Computed values

ScPdSi (scandium palladium silicide) [P-6m2, No. 187]
functional: r2SCAN meta-GGA
resistivity times mean free path, ρλ (along c): 12.26 10⁻¹⁶ Ω m²

MgHf2C (magnesium hafnium carbide) [R-3m, No. 166]
functional: r2SCAN meta-GGA
resistivity times mean free path, ρλ (along c): 29.90 10⁻¹⁶ Ω m²

TiNb3C2 (titanium niobium carbide) [P3m1, No. 156]
functional: r2SCAN meta-GGA
resistivity times mean free path, ρλ (along c): 15.12 10⁻¹⁶ Ω m²

Pd-Cu compound Pd2Cu [P63/mmc, No. 194]
functional: r2SCAN meta-GGA
resistivity times mean free path, ρλ (along c): 9.452 10⁻¹⁶ Ω m²

Cd-Ag compound CdAg [R-3m, No. 166]
functional: r2SCAN meta-GGA
resistivity times mean free path, ρλ (along c): 9.521 10⁻¹⁶ Ω m²

Pd-Au-Cu compound Pd2AuCu3 [P4/mmm, No. 123]
functional: DFT (PBEsol)
resistivity times mean free path, ρλ (along c): 13.81 10⁻¹⁶ Ω m²

SrSi [R-3m]
functional: r2SCAN meta-GGA
resistivity times mean free path, ρλ (along c): 127.4 10⁻¹⁶ Ω m²

Ga-Ag compound GaAg3 [P-6m2, No. 187]
functional: DFT (PBEsol)
resistivity times mean free path, ρλ (along c): 11.98 10⁻¹⁶ Ω m²

Sr-Cd-Sn compound SrCd2Sn2 [I4/mmm, No. 139]
functional: r2SCAN meta-GGA
resistivity times mean free path, ρλ (along c): 29.07 10⁻¹⁶ Ω m²

YAg3Ge [P4mm]
functional: r2SCAN meta-GGA
resistivity times mean free path, ρλ (along c): 14.53 10⁻¹⁶ Ω m²

Mg-Sn compound MgSn [P-6m2, No. 187], constrained to the InSn lattice
functional: r2SCAN meta-GGA
resistivity times mean free path, ρλ (along c): 7.314 10⁻¹⁶ Ω m²

TiVGe (titanium vanadium germanide) [I4/mmm, No. 139]
functional: r2SCAN meta-GGA
resistivity times mean free path, ρλ (along c): 15.47 10⁻¹⁶ Ω m²
energy relative to the P4/nmm structure: 0.33 meV/atom